Cl$_6$Fr$_2$Te in Fm$\bar{3}$m, +1.6% biaxial strain in the (110) plane by DFT-r2SCAN (remark: doubtful) -> electron effective mass 0.74 electron masses
C13H11Br2N2Sb in Cm, -0.8% biaxial strain in the (001) plane by DFT-PBEsol (remark: doubtful) -> electron effective mass 3.32 electron masses
Ba2NiCu3Si2 in P3m1 by MACE-MPA-0 (machine-learned potential) -> formation energy -0.31 eV per atom
Fe8Ag in I4/mmm, -3.6% biaxial strain in the (001) plane, other dimensions held by DFT-PBEsol -> mean distance to the nearest neighbour 2.352 Å, shortest distance from Fe to its first shell of neighbours 2.264 Å, longest distance from Fe to its first shell of neighbours 2.898 Å